Formula, Symmetry, Case, Functional, Formation energy [eV/atom]
trigonal TiTaN, #156, -, DFT-r2SCAN, -1.27
Pb2TiO3, P-3, -, r2SCAN+U+rVV10, -2.02
monoclinic Sc2Ge3N6, #11, nonmagnetic calculation, DFT-r2SCAN, -0.83
Sr2Ge3, P41212, -, DFT-r2SCAN, -0.64
HfNbNi2, C2/m, -, DFT-r2SCAN, -0.30
triclinic Ag4RuO5, #2, -, DFT-r2SCAN, -0.46
orthorhombic RaSnWO6, #62, -, DFT-r2SCAN, -2.42
monoclinic RuSiO6, #8, -, r2SCAN+rVV10, -1.56
triclinic BiRuTaO7, #1, -, r2SCAN+rVV10, -1.81
tetragonal Nd4Sb2O, #139, -, DFT-r2SCAN, -1.66
La2SbSe, R-3m, -, DFT-r2SCAN, -1.89
ZnBe2Se3, I-4m2, -, r2SCAN+rVV10, -0.88